DFT results

wurtzite GaN with Sr on 4.17% of the cation sites and Sn on 4.17% of the cation sites (stress-free, one quasi-random Ga44Sr2Sn2N48 cell, uniform polarization reversal through the layered hexagonal structure) was studied in DFT (r2SCAN) (remark: not checked against measurements), where its switching barrier equals 461.0 meV per formula unit, its energy of the reversed state relative to the start, with the dopants left in place equals 3.6 meV per formula unit and its spontaneous polarization (half the charge switched along c) equals 129.1 μC/cm².
Within DFT-LDA, polar orthorhombic (Pca2_1) HfO2, Y on 6.25% of cation sites, Gd on 6.25% of cation sites, compensating O vacancies on 3.12% of O sites (stress-free cell, one SQS of composition Hf28Y2Gd2O62, uniform +P to -P reversal, polar ↔ spacer layers) (remark: not checked against measurements) is found to have a switching barrier of 44.6 meV per formula unit, an energy of the reversed state relative to the start, with the dopants left in place of 42.0 meV per formula unit and a spontaneous polarization (half the charge switched along c) of 43.5 μC/cm².
Y-doped wurtzite ZnO with Y on 8.33% of cation sites and charge-compensating vacancies on 4.17% of cation sites (zero stress, single Zn42Y4O48 SQS, homogeneous polarization switching via the nonpolar h-BN-like phase) was studied in r2SCAN+rVV10 (remark: not checked against measurements), where its switching barrier equals 110.6 meV per formula unit and its energy of the reversed state relative to the start, with the dopants left in place equals 0.3 meV per formula unit.
Within DFT-LDA, polar orthorhombic Hf0.5Zr0.5O2 (space group 29) with cation-site Ga at 12.5% and compensating O vacancies on 3.12% of the O sublattice (biaxially strained (-2%) (001) film, single Hf14Zr14Ga4O62 SQS, coherent polarization reversal through the tetragonal structure) (remark: not checked against measurements; the tetragonal structure is distorted) is found to have a switching barrier of 93.8 meV per formula unit, an energy of the reversed state relative to the start, with the dopants left in place of 68.0 meV per formula unit and a spontaneous polarization (half the charge switched along c) of 47.2 μC/cm².
polar orthorhombic (Pca21) HfO2 with Y on 6.25% of the cation sites and Nb on 6.25% of the cation sites ((001) film at -2% biaxial strain, one quasi-random Hf28Y2Nb2O64 cell, lowest unconstrained path found for polarization reversal in 32 formula units) was studied in r2SCAN+rVV10 (remark: not checked against measurements; the path passes a structure below both polar states), where its switching barrier equals 32.2 meV per formula unit.
Y,H-codoped polar orthorhombic HfO2 (Pca2₁) with Y on 3.12% of cation sites and H on 1.56% of anion sites (zero stress, one Hf31YO63H SQS supercell, coherent switching path through the t-phase) was studied in r2SCAN+rVV10 (remark: not checked against measurements), where its switching barrier equals 79.2 meV per formula unit, its energy of the reversed state relative to the start, with the dopants left in place equals 7.1 meV per formula unit and its spontaneous polarization (half the charge switched along c) equals 52.1 μC/cm².
wurtzite Al0.67Sc0.33N with Zn on 4.17% of the cation sites and Si on 4.17% of the cation sites (stress-free, one quasi-random Al28Sc16Si2Zn2N48 cell, uniform polarization reversal through the layered hexagonal structure) was studied in r2SCAN+rVV10 (remark: not checked against measurements), where its switching barrier equals 89.2 meV per formula unit, its energy of the reversed state relative to the start, with the dopants left in place equals 3.5 meV per formula unit and its spontaneous polarization (half the charge switched along c) equals 112.6 μC/cm².
Within DFT-LDA, wurtzite-type BeO with zinc substituted on 16.7% of the cation sites (zero external stress, single Be40Zn8O48 SQS cell, lowest-lying free (unconstrained) switching path found, 48-f.u. cell) (remark: not checked against measurements) is found to have a switching barrier of 62.9 meV per formula unit.
wurtzite GaN co-doped with Mg (25% of cation sites) and W (8.33% of cation sites) (zero stress, single Ga32Mg12W4N48 SQS, homogeneous polarization switching via the nonpolar h-BN-like phase) was studied in DFT (PBEsol) (remark: not checked against measurements), where its switching barrier equals 239.1 meV per formula unit, its energy of the reversed state relative to the start, with the dopants left in place equals 17.6 meV per formula unit and its spontaneous polarization (half the charge switched along c) equals 126.4 μC/cm².
cation-codoped polar orthorhombic HfO2 containing Sr (3.12% of cation sites) and Ta (6.25% of cation sites) (zero external stress, single Hf29Ta2SrO64 SQS cell, lowest-lying free (unconstrained) switching path found, 32-f.u. cell) was studied in DFT-LDA (remark: not checked against measurements), where its switching barrier equals 57.1 meV per formula unit.
polar orthorhombic (Pca21) HfO2 with Ca on 6.25% of the cation sites and W on 6.25% of the cation sites (stress-free, one quasi-random Hf28Ca2W2O64 cell, uniform polarization reversal with oxygen crossing the cation planes, through Pbcm) was studied in DFT (PBEsol) (remark: not checked against measurements), where its switching barrier equals 152.5 meV per formula unit, its energy of the reversed state relative to the start, with the dopants left in place equals 0.6 meV per formula unit and its spontaneous polarization (half the charge switched along c) equals 68.1 μC/cm².
Within DFT (PBEsol), Si-doped wurtzite Al0.75Sc0.25N with Si on 6.25% of cation sites and charge-compensating vacancies on 2.08% of cation sites ((0001) film, -2% biaxial strain, Al32Sc12Si3N48 SQS cell, homogeneous polarization switching via the h-BN-like structure) (remark: not checked against measurements) is found to have a switching barrier of 377.3 meV per formula unit, an energy of the reversed state relative to the start, with the dopants left in place of -2.4 meV per formula unit and a spontaneous polarization (half the charge switched along c) of 126.7 μC/cm².
Within r2SCAN+rVV10, polar orthorhombic Hf0.5Zr0.5O2 (space group 29) with cation-site Lu at 6.25% and compensating O vacancies on 1.56% of the O sublattice ((001) thin film, in-plane biaxial strain -2%, one Hf15Zr15Lu2O63 quasirandom supercell, homogeneous ferroelectric switching along the polar/spacer layer-exchange path) (remark: not checked against measurements) is found to have a switching barrier of 54.2 meV per formula unit, an energy of the reversed state relative to the start, with the dopants left in place of 20.1 meV per formula unit and a spontaneous polarization (half the charge switched along c) of 55.0 μC/cm².
Within HSE06 on r2SCAN+rVV10 geometries, wurtzite-type BeO with magnesium substituted on 4.17% of the cation sites (zero stress, single Be46Mg2O48 SQS, homogeneous polarization switching via the nonpolar h-BN-like phase) (remark: not checked against measurements) is found to have a switching barrier of 259.3 meV per formula unit.
wurtzite AlN with Ca on 16.7% of the cation sites and Hf on 16.7% of the cation sites ((0001) film at +1% biaxial strain, one quasi-random Al32Ca8Hf8N48 cell, uniform polarization reversal through the layered hexagonal structure) was studied in DFT-LDA (remark: not checked against measurements), where its switching barrier equals 211.0 meV per formula unit, its energy of the reversed state relative to the start, with the dopants left in place equals -16.9 meV per formula unit and its spontaneous polarization (half the charge switched along c) equals 105.9 μC/cm².
polar orthorhombic HfO2 (space group 29) with cation-site Sc at 6.25% and compensating O vacancies on 1.56% of the O sublattice ((111) thin film, in-plane biaxial strain -1%, one Hf30Sc2O63 quasirandom supercell, homogeneous ferroelectric switching along the polar/spacer layer-exchange path) was studied in DFT (PBEsol) (remark: not checked against measurements), where its switching barrier equals 66.9 meV per formula unit, its energy of the reversed state relative to the start, with the dopants left in place equals 15.1 meV per formula unit and its spontaneous polarization (half the charge switched along c) equals 53.4 μC/cm².
polar orthorhombic (Pca21) Hf0.5Zr0.5O2 with Sn on 6.25% of the cation sites ((111) film at 0% biaxial strain, one quasi-random Hf15Zr15Sn2O64 cell, uniform polarization reversal with the polar and spacer layers swapping roles) was studied in DFT (r2SCAN) (remark: not checked against measurements; another path to the same state is lower), where its switching barrier equals 50.7 meV per formula unit.
polar orthorhombic Hf0.25Zr0.75O2 (space group 29) with cation-site La at 12.5% and compensating O vacancies on 3.12% of the O sublattice (zero external stress, single Zr21Hf7La4O62 SQS cell, lowest-lying free (unconstrained) switching path found, 32-f.u. cell) was studied in DFT-LDA (remark: not checked against measurements; the polar phase is strongly distorted), where its switching barrier equals 66.0 meV per formula unit.
Within DFT (PBEsol), wurtzite ZnO co-doped with Li (8.33% of cation sites) and B (8.33% of cation sites) (zero stress, single Zn40Li4B4O48 SQS, homogeneous polarization switching via the nonpolar h-BN-like phase) (remark: not checked against measurements) is found to have a switching barrier of 159.8 meV per formula unit, an energy of the reversed state relative to the start, with the dopants left in place of -1.5 meV per formula unit and a spontaneous polarization (half the charge switched along c) of 89.4 μC/cm².
polar orthorhombic (Pca21) ZrO2 with Eu on 6.25% of the cation sites and compensating vacancies on 1.56% of the O sites (stress-free, one quasi-random Zr30Eu2O63 cell, lowest unconstrained path found for polarization reversal in 32 formula units) was studied in DFT-LDA (remark: not checked against measurements), where its switching barrier equals 13.2 meV per formula unit.
Within DFT (PBEsol), cerium-doped HfO2 in the polar Pca2_1 phase, Ce on 12.5% of cation sites ((111)-oriented film at -2% biaxial strain, single Hf28Ce4O64 special quasirandom structure, lowest unconstrained polarization-switching path found for 32 formula units) (remark: not checked against measurements; the saddle is unconfirmed) is found to have a switching barrier of 25.8 meV per formula unit.
Within HSE06 on r2SCAN+rVV10 geometries, wurtzite GaN co-doped with Sr (8.33% of cation sites) and Ge (8.33% of cation sites) (zero stress, single Ga40Sr4Ge4N48 SQS, homogeneous polarization switching via the nonpolar h-BN-like phase) (remark: not checked against measurements) is found to have a switching barrier of 461.4 meV per formula unit.
Within DFT (PBEsol), polar orthorhombic (Pca21) Hf0.75Zr0.25O2 with La on 6.25% of the cation sites and compensating vacancies on 1.56% of the O sites (stress-free, one quasi-random Hf23Zr7La2O63 cell, uniform polarization reversal with the polar and spacer layers swapping roles) (remark: not checked against measurements) is found to have a switching barrier of 57.4 meV per formula unit, an energy of the reversed state relative to the start, with the dopants left in place of 28.7 meV per formula unit and a spontaneous polarization (half the charge switched along c) of 46.8 μC/cm².
Within r2SCAN+rVV10, polar orthorhombic (Pca21) HfO2 with Y on 6.25% of the cation sites and Ta on 6.25% of the cation sites ((001) film at +2% biaxial strain, one quasi-random Hf28Y2Ta2O64 cell, uniform polarization reversal with oxygen crossing the cation planes, through Pbcm) (remark: not checked against measurements) is found to have a switching barrier of 166.3 meV per formula unit, an energy of the reversed state relative to the start, with the dopants left in place of 0.2 meV per formula unit and a spontaneous polarization (half the charge switched along c) of 71.2 μC/cm².